Calculated properties

1. H2S adsorbed on bare Ni(111), coverage 1.20 per nm², intact: RPBE (remark: the same calculation in r2SCAN+rVV10 missed its lab check; at best metastable, as a reacted form is lower in r2SCAN+rVV10) E_ads (negative for stable adsorption) -0.19 eV
2. SiH2(NHtBu)2 adsorbed on amorphous InGaZnO4 with 6.9 OH per nm², 0.43 intact molecules per nm²: RPBE-D3//r²SCAN+rVV10 (remark: not checked against measurements; one small patch, and a learned potential made the glass; the surface is metastable, as it has a lower form; a bond of the surface opens) E_ads (negative for stable adsorption) -1.55 eV
3. SiFI3 adsorbed on Si-terminated t-MoSi2(112): r²SCAN+rVV10//rev-vdW-DF2 (remark: the same calculation in rev-vdW-DF2 missed its lab check; an adsorbate has partly split) adsorption energy (negative values indicate binding) -1.74 eV, E_f (vs. HF(g), SiH4(g), HI(g), H2(g)) -5.07 eV
4. cyclo[C(CHCH3)CHCHCHCH]* on Si-terminated CoSi2(111): RPBE//rev-vdW-DF2 (remark: the same calculation in rev-vdW-DF2 missed its lab check) adsorption energy (negative values indicate binding) -0.23 eV, formation energy ΔEf with respect to gaseous CH4 and H2 8.81 eV